At the r²SCAN-D4//ωB97X-D3(BJ) level, gaseous HfCl⁺ (singlet, cation of: hafnium monochloride) shows a relative electronic energy of the triplet (singlet = 0) of 0.09 eV. According to r²SCAN-D4//ωB97X-D3(BJ), gaseous Ru(CO)2 (name: dicarbonylruthenium) has a relative electronic energy of the triplet (singlet = 0) of 0.15 eV. According to B2GP-PLYP-D3(BJ)//ωB97X-D3(BJ), gaseous TaCl2(OEt) (name: dichloro(ethoxo)tantalum) has a relative electronic energy of the triplet (singlet = 0) of 0.13 eV. At the r²SCAN-D4//ωB97X-D3(BJ) level, gaseous IrO(OH)2⁻ (singlet, anion of: dihydroxooxoiridium) (remark: a ground state's spin is unsure) shows a relative electronic energy of the triplet (singlet = 0) of -0.01 eV. According to ωB97M-V//ωB97X-D3(BJ), gaseous HfHF2⁻ (singlet, anion of: difluorohydridohafnium) has a relative electronic energy of the triplet (singlet = 0) of 0.58 eV. At the ωB97M-V//ωB97X-D3(BJ) level, gaseous SbFCl⁻ (singlet, anion of: chlorofluoroantimony) (remark: a ground state's spin is unsure) shows a relative electronic energy of the triplet (singlet = 0) of 0.14 eV. According to PBE0-D3(BJ)//ωB97X-D3(BJ), gaseous Pt(MeCp)⁺ (singlet, cation of: (methylcyclopentadienyl)platinum) has a relative electronic energy of the triplet (singlet = 0) of 0.19 eV. According to PBE0-D3(BJ)//ωB97X-D3(BJ), gaseous Nb(OH)3 (name: trihydroxoniobium) (remark: a ground state's spin is unsure) has a relative electronic energy of the triplet (singlet = 0) of -0.10 eV. At the ωB97M-V//ωB97X-D3(BJ) level, gaseous Mo(CO)2(NO)⁻ (singlet, anion of: dicarbonyl(nitrosyl)molybdenum) shows a relative electronic energy of the triplet (singlet = 0) of 0.22 eV. At the PBE0-D3(BJ)//ωB97X-D3(BJ) level, gaseous Mo(NtBu)(OH)2 (name: (tert-butylimido)dihydroxomolybdenum) (remark: a ground state's spin is unsure) shows a relative electronic energy of the triplet (singlet = 0) of -0.09 eV. At the r²SCAN-D4//ωB97X-D3(BJ) level, gaseous RuCl3(OH) (name: trichloro(hydroxo)ruthenium) shows a relative electronic energy of the triplet (singlet = 0) of 0.18 eV and a quintet-state electronic energy relative to the singlet state of 0.03 eV. At the PBE0-D3(BJ)//ωB97X-D3(BJ) level, gaseous MnO3⁻ (singlet, anion of: manganese trioxide) shows a relative electronic energy of the triplet (singlet = 0) of 0.10 eV.